Calculated properties

Task: estimate the optB88-vdW result for neutral Ca on the Zn site in tetragonal CaLaZn (space group I4mm) (27 atoms per supercell).
Answer: mean density of states in a window of roughly ±0.4 eV centred on EF 1.075 states/eV per atom

Task: estimate the HSE06 hybrid DFT result for neutral H at an interstitial site in monoclinic BaMg₄In₈ (space group C2/m) (26 atoms per supercell).
Answer: mean density of states in a window of roughly ±0.4 eV centred on EF 0.336 states/eV per atom

Q: What does PET-MAD-S 1.6 (machine-learned potential) give for Sr3Pd2As3 (space group Cmcm)?
A: The incompressibility is 52 GPa.

Task: estimate the vdW-DF3-opt1 result for Cu substituting for Ti in NiAs-type TiSe (space group P63/mmc) (1 in 18).
Answer: mean density of states in a window of roughly ±0.4 eV centred on EF 0.726 states/eV per atom

Task: estimate the DFT (PBEsol) result for monoclinic CoCu₅Al₄ (space group C2/m).
Answer: atomic volume 13 Å^3/atom

Q: What does HSE06 hybrid DFT give for SrCuP (space group P-6m2)?
A: The mean density of states in a window of roughly ±0.4 eV centred on EF is 0.091 states/eV per atom.

Task: estimate the r2SCAN+SOC result for a neutral Te-site vacancy (site 1 of 2) in rhombohedral Y₈SiBi₃Te₄ (space group R-3m) (32-atom host supercell, chemical potentials taken from the elemental phases) (remark: doubtful: it includes the strain energy of another functional's geometry).
Answer: formation enthalpy 4.3 eV

Task: estimate the DFT (PBEsol) result for neutral Si on the Ge site (site 2 of 2) in trigonal SnSi₄C₃Ge₂ (space group P3m1) (30-atom host supercell, chemical potentials taken from the elemental phases).
Answer: formation enthalpy -0.2 eV

Task: estimate the DFT (PBEsol) result for Ta replacing Cd in tetragonal copper cadmium germanium selenide (sublattice concentration 1/4).
Answer: energy of substitution 1.3 eV

Q: What does optB86b-vdW give for Ni substituting for Co in Ru3CoAl4 (space group P4/mmm) (1 in 4) (remark: doubtful: it includes the strain energy of another functional's geometry)?
A: The energy of substitution is -0.2 eV.

Task: estimate the r2SCAN meta-GGA result for the (010) face of orthorhombic RuIrCo₄ (space group Amm2) (3.9 Å thick layer).
Answer: mean density of states in a window of roughly ±0.2 eV centred on EF 1.033 states/eV per atom, spin polarisation in the vicinity of the Fermi level -41.01 % and maximum site-projected spin moment 2.095 μ_B

Task: estimate the r2SCAN meta-GGA result for As substituting for Sb in LaYSbBi (space group R3m) (1 in 7).
Answer: lattice parameter along the a axis 4.536 Å, c-axis lattice parameter 22.19 Å, average distance from the dopant site to its 6 nearest neighbors 3.088 Å and volumetric strain based on volume per atom -1.230 %

Task: estimate the r2SCAN meta-GGA result for tetragonal RuRh₄Pt₄ (space group I4/mmm).
Answer: formation energy from the elements 0.0 eV/atom

Q: What does r2SCAN+SOC give for the (010) surface of Ca2PdCuAl4 (space group Amm2) (10.4 Å film)?
A: The electron work function is 3.8 eV.

Q: What does r2SCAN+SOC give for Ge replacing Si in tetragonal WSi (space group P4/nmm) (sublattice concentration 1/16)?
A: The mean density of states in a window of roughly ±0.4 eV centred on EF is 0.255 states/eV per atom.

Task: estimate the r2SCAN meta-GGA result for the (100) face of orthorhombic InAl₂NP₂ (space group Imm2) (7.5 Å thick layer).
Answer: E_surf 1.0 J/m^2

Task: estimate the rev-vdW-DF2 result for an atomically thin sheet of monoclinic Sn₃S₂Se₄ (space group C2/m) (2-layer stack).
Answer: EA 5.5 eV

Q: What does DFT (PBEsol) give for Re replacing Nb (12-fold site) in tetragonal Nb₅Te₄ (space group I4/m) (sublattice concentration 1/25)?
A: The energy of substitution is 1.5 eV.

Q: What does mBEEF give for the (11-20) face of trigonal ordered Na₀.₅Li₀.₅TaS₂ (space group P-3m1) (8.3 Å thick layer)?
A: The valence band maximum below the vacuum level is 3.9 eV.

Q: What does r2SCAN meta-GGA give for the (100) surface of Mg2LaZn4 (space group I4/mmm) (6.9 Å film)?
A: The average nearest-neighbor distance ⟨dNN⟩ is 2.698 Å, the vertical distance between the film's topmost and bottommost nuclei is 5.895 Å and the shortest interatomic distance is 2.508 Å.

Task: estimate the DFT (PBEsol) result for the (100) face of tetragonal RuIr₂Co (space group I4/mmm) (3.7 Å thick layer).
Answer: mean density of states in a window of roughly ±0.2 eV centred on EF 1.841 states/eV per atom

Q: What does mBEEF give for a neutral O-site vacancy (next to 1 V) in tetragonal HfV₂WO₁₀ (space group P4) (28 atoms per supercell)?
A: The net spin magnetization integrated over the cell is 1.998 μ_B and the maximum site-projected spin moment is 0.928 μ_B.

Q: What does r2SCAN meta-GGA give for the (110) face of tetragonal YSc₄Pd₅ (space group P4/mmm) (9.4 Å thick layer) (remark: doubtful)?
A: The mean density of states in a window of roughly ±0.2 eV centred on EF is 0.652 states/eV per atom.

Q: What does r2SCAN meta-GGA give for the (101) face of scheelite lutetium orthovanadate (13.5 Å thick layer)?
A: The valence band maximum below the vacuum level is 6.3 eV.

Task: estimate the DFT (PBEsol) result for the neutral C self-interstitial in cubic Cs₂LiCoC₆N₆ (space group Fm-3m) (32-atom host supercell, chemical potentials taken from the elemental phases).
Answer: formation enthalpy 7.6 eV

Q: What does SevenNet-l3i5 (machine-learned potential) give for Sr2Cu2SbAs (space group Imma)?
A: The maximum phonon frequency at Γ (simulation cell) is 154.4 1/cm and the ΔE_mix vs. P4/nmm SrCuAs and P4/nmm SrCuSb is 14.20 meV per atom.

Task: estimate the DFT (PBEsol) result for a (100) slab of LaPdSb₂ (roughly 9 Å in thickness, outermost Sb sites occupied by Bi).
Answer: electron work function 3.7 eV

Task: estimate the DFT-LDA result for rhombohedral Ti₄Ir₂Co (space group R-3m).
Answer: net magnetization 0.0 μB per atom

Q: What does optB88-vdW give for Ti substituting for Ta in Ta2Sn (space group I4/mmm) (1 in 18)?
A: The mean density of states in a window of roughly ±0.4 eV centred on EF is 0.527 states/eV per atom.

Q: What does r2SCAN+D3(BJ) give for Se replacing N in rhombohedral YWN₃ (space group R3c) (sublattice concentration 1/24)?
A: The net spin magnetization integrated over the cell is 1 μ_B and the maximum site-projected spin moment is 0.185 μ_B.

Task: estimate the SevenNet-0 (machine-learned potential) result for neutral Ta on the Cr site in trigonal Ta₃CrAl₂C₂ (space group P3m1) (32-atom host supercell, chemical potentials taken from the elemental phases).
Answer: formation enthalpy -0.3 eV

Q: What does optB88-vdW give for In replacing Sr in orthorhombic Sr₂Cu₃O₅ (space group Cmmm) (sublattice concentration 1/8) (remark: doubtful: it includes the strain energy of another functional's geometry)?
A: The energy of substitution is 3.9 eV.